Computed values

adsorbed Nb monomer at a type-B step (triangular microfacet) on Pd(111)
functional: DFT (PBEsol)
remark: the adatom is metastable, as it's lower once it enters or rearranges the surface; the program warned about an electronic state
nearest-neighbor Pd distance at the step foot: 2.42 angstrom
Bader atomic charge at the step foot: 1.26 e
unsigned Hirshfeld atomic spin moment at the foot of the step: 0.00 Bohr magnetons